First-principles data

We ran DFT (LDA) on ordered Y3Sc0.5In0.5N4 in C2/m, no. 12 (under uniaxial strain of +2.4% in the [001] direction) and found that its longest distance from N to its first shell of neighbours is 2.480 Å and its mean transverse strain is -0.523 %. We ran DFT (r2SCAN) on ordered Sc0.5In0.5N in Pmn21, no. 31 and found that its longest distance from N to its first shell of neighbours is 2.177 Å. We ran DFT-PBE on ordered W0.5Mo0.5N in Pmm2, no. 25 (-3% equibiaxial strain in (100)) and found that its longest distance from N to its first shell of neighbours is 2.174 Å and its strain normal to the (100) plane is 2.320 %. We ran DFT-PBEsol on Mg2GeSiN4 in Pc (+1.6% uniaxial strain along [100]) and found that its longest distance from N to its first shell of neighbours is 2.121 Å and its mean transverse strain is -0.333 %.